DFT results

With r²SCAN, we obtain for S hopping between interstitial positions in ruthenium oxide (RuO₂) [P4₂/mnm] (highest saddle for diffusion along [001], S coordinated by 2 O and 1 Ru, host Ru off lattice sites) (remark: run without spin, though r2SCAN would give the crystal moments) a minimum S-O distance of 1.68 Å, a minimum S-Ru distance of 2.13 Å, a separation between S and the nearest non-vacant O site of the ideal lattice of 1.27 Å and a S displacement from the center of the nearest Ru vacancy of 1.4 Å.